the F-43m phase of InP with As-for-P substitution at 6.25% of the P positions (doping level 1.2×10²¹ cm⁻³) (periodic array of neutral dopants, at the undoped r2SCAN+rVV10 lattice, no spin-orbit coupling) was studied in r²SCAN (remark: not checked against measurements), where its shift of the valence band edge on doping (aligned at the host's cores) equals 0.030 eV, its spectral weight kept by the valence band edge equals 99 %, its share of the valence band edge on As equals 5.8 %, its shift of the conduction band edge on doping (aligned at the host's cores) equals 0.001 eV, its spectral weight kept by the conduction band edge equals 100 % and its share of the conduction band edge on As equals 2.5 %.
Within TASK on r2SCAN geometries, GaAlAs2 (P-4m2) with Cd on 6.25% of the Al sites (6.8×10²⁰ cm⁻³) (ordered alloy, periodic array of neutral dopants, at the undoped r2SCAN lattice, no spin-orbit coupling) (remark: not checked against measurements) is found to have a shift of the valence band edge on doping (aligned at the host's cores) of 0.132 eV, a spectral weight kept by the valence band edge of 89 %, a share of the valence band edge on Cd of 3.8 %, a shift of the conduction band edge on doping (aligned at the host's cores) of 0.042 eV, a spectral weight kept by the conduction band edge of 98 % and a share of the conduction band edge on Cd of 0.2 %.
Within HSE06 on r2SCAN geometries, wurtzite-structure CdSe (P6₃mc) with an I concentration of 1.1×10²¹ cm⁻³, i.e. 6.25% of the Se replaced (periodic array of neutral dopants, at the undoped r2SCAN+rVV10 lattice, no spin-orbit coupling) (remark: not checked against measurements) is found to have a shift of the valence band edge on doping (aligned at the host's cores) of -0.048 eV, a spectral weight kept by the valence band edge of 90 %, a share of the valence band edge on I of 1.0 %, a shift of the conduction band edge on doping (aligned at the host's cores) of -0.142 eV, a spectral weight kept by the conduction band edge of 98 % and a share of the conduction band edge on I of 1.6 %.
Within r²SCAN, SnO2 (P42/mnm) heavily doped with Mn to 1.1×10²¹ cm⁻³ (4.17% substitution of Sn) (periodic array of neutral dopants, at the undoped r2SCAN lattice, no spin-orbit coupling) (remark: not checked against measurements) is found to have a shift of the valence band edge on doping (aligned at the host's cores) of 0.067 eV, a spectral weight kept by the valence band edge of 95 %, a share of the valence band edge on Mn of 0.0 %, a spin splitting of the valence band edge (minority minus majority) of 0.033 eV, a shift of the conduction band edge on doping (aligned at the host's cores) of 0.102 eV and a spectral weight kept by the conduction band edge of 93 %.